Simulation summary

DFT (r2SCAN) gives a (010) slab of GaIrO4 in Cmmm (slab: large) an adsorption energy of OOH by r2SCAN of 4.22 eV.